First-principles data

At the PBE level, the (110) surface of VB [Fm-3m] (7.6 Å film) shows an average nearest-neighbor distance ⟨d_NN⟩ of 2.099 Å, a film thickness measured between the outermost atomic centers of 6.182 Å and a smallest interatomic separation of 2.030 Å.

According to LDA, Mo3 Te8 Ti1 [Pm, no. 6] has a density of states within about 0.4 eV of the Fermi energy of 0.494 states/eV per atom.